Calculated properties

According to rev-vdW-DF2, MgAl2Se4 in R-3m has a lowest optical phonon at the zone centre (negative if imaginary) of 39.68 cm⁻¹, a mean lattice thermal conductivity at 300 K of 9.137 W/(m K), a lattice thermal conductivity across the c axis at 300 K of 13.06 W/(m K), a lattice thermal conductivity along the c axis at 300 K of 1.286 W/(m K) and a mean lattice thermal conductivity at 300 K with a single isotope of each element of 9.674 W/(m K).
At the r²SCAN level, barium calcium tungstate (Ba2CaWO6) in C2/m, no. 12 (+1% uniaxial deformation along [001]) shows a lowest optical phonon at the zone centre (negative if imaginary) of 35.81 cm⁻¹, a mean electronic relative permittivity of 4.172 and a long-wavelength refractive index (mean over directions) of 2.042.